| Compound | Space group | Method | Result |
|---|---|---|---|
| rhombohedral SrIrF6 | R-3 | HSE06 | theoretical Eg^dir 2.20 eV |
| trigonal YAl2Ge2 | P-3m1 | r2SCAN | spectral reflectance R(λ) at 450 nm 46 %; spectral reflectance R(λ) at 550 nm 44 %; spectral reflectance R(λ) at 633 nm 43 %; spectral reflectance R(λ) at 650 nm 43 % |
| tetragonal AgAu6Ga | P4/mmm | r2SCAN | ratio of absorption cross-section to particle volume for a small sphere suspended in water at wavelengths of 400 to 700 nm 26 μm²/μm³; ratio of absorption cross-section to particle volume for a small sphere suspended in water at wavelengths of 700 to 1350 nm 1.8 μm²/μm³ |
| orthorhombic Cs3B3O4(OH)4·2H2O | Cmc21 | r2SCAN | r2SCAN band gap without spin-orbit coupling 5.02 eV |
| tetragonal Cs2RbMg2Br7 | I4/mmm | r2SCAN+rVV10 | ⟨q_Bader⟩(Cs) 0.85 e; ⟨q_Bader⟩(Rb) 0.87 e; ⟨q_Bader⟩(Mg) 1.72 e; ⟨q_Bader⟩(Br) -0.86 e |
| Tutton salt Rb2Cr(SO4)2·6H2O | - | r2SCAN+U | unsigned quadrupole coupling constant (QCC) of Cr 19.7 MHz; highest-frequency Cr NQR line 9.90 MHz; Vzz at the S nucleus -0.91 ×10²¹ V/m²; asymmetry parameter of the electric field gradient at S 0.58; unsigned quadrupole coupling constant (QCC) of S 1.52 MHz; highest-frequency S NQR line 0.803 MHz |
| orthorhombic SrTb2Se4 | Pnma | r2SCAN+rVV10 | effective electron mass in the b direction 0.28 m_0; electron effective mass along [001] 0.66 m_0; effective mass of electrons along the crystallographic a axis 1.1 m_0 |
| orthorhombic Y4Pd3Ag | Pmm2 | r2SCAN | ε2 at 0.5 eV excluding the intraband (Drude) term 42; ε2 at 0.75 eV excluding the intraband (Drude) term 44; ε2 at 1 eV excluding the intraband (Drude) term 31; ε2 at 1.25 eV excluding the intraband (Drude) term 23; ε2 at 1.5 eV excluding the intraband (Drude) term 17; ε2 at 2 eV excluding the intraband (Drude) term 14 |
| orthorhombic Ni2Pd | Pnma | r2SCAN | saturation magnetic polarisation Js 0.59 T; degree of spin polarisation at the Fermi energy -77 % |
| AgCoF4 | P-1 | r2SCAN+U | V/N 14 Å^3/atom |
| WMoF6 | R-3 | r2SCAN+U | average electron effective mass 1.50 m_0 |
| orthorhombic MoFeAs2 | Pmc21 | r2SCAN | V/N 15 Å^3/atom |